First-principles data

HfZrO4 (Pc), S on O's site, polar orthorhombic phase, Hf and Zr in alternate (001) planes, charge +1, spin 1/2, on the O site with 2 Hf and 1 Zr at a mean 2.11 Å, about C1 symmetry, nucleus: S with 2 Hf at 2.37 to 2.47 Å, 1 Zr at 2.50 Å and 2 O at 2.60 to 2.65 Å, part of the defect and with the most spin | r2SCAN on HSE06 geometries (remark: this charge is never the stable one; the isotropic part lacks core polarization) | isotropic component of the sulfur-33 hyperfine interaction: 52.6 MHz | ³³S anisotropic hf interaction constant b (A$_{parallel}$ = a$_{iso}$ + 2b): 64.7 MHz
AlN, Hf-S pair (Hf$_\text{Al}$–S$_\text{N}$), charge 0, spin 1, about C3v symmetry, nucleus: S with 3 Al at 2.19 Å and 1 Hf at 2.40 Å, part of the defect, 2.4 Å from the atom with the most spin | HSE (remark: the isotropic part lacks core polarization) | isotropic component of the sulfur-33 hyperfine interaction: -13.8 MHz | ³³S anisotropic hf interaction constant b (A$_{parallel}$ = a$_{iso}$ + 2b): -0.61 MHz
Si, substitutional S impurity, charge +1, spin 1/2, about Td symmetry, nucleus: S with 4 Si at 2.44 Å, part of the defect, 2.44 Å from the atom with the most spin | HSE (remark: the isotropic part lacks core polarization) | isotropic component of the sulfur-33 hyperfine interaction: 328 MHz | ³³S anisotropic hf interaction constant b (A$_{parallel}$ = a$_{iso}$ + 2b): 0.00 MHz
Ge, Ga-S pair (Ga$_\text{Ge}$–S$_\text{Ge}$), at the measured lattice, charge 0, spin 1/2, about C3v symmetry, nucleus: S with 3 Ge at 2.48 to 2.49 Å and 1 Ga at 2.52 Å, part of the defect, 2.48 Å from the atom with the most spin | HSE (remark: the cell is far too small for this state; sensitive to the k-mesh; the isotropic part lacks core polarization) | isotropic component of the sulfur-33 hyperfine interaction: 262 MHz | ³³S anisotropic hf interaction constant b (A$_{parallel}$ = a$_{iso}$ + 2b): 4.86 MHz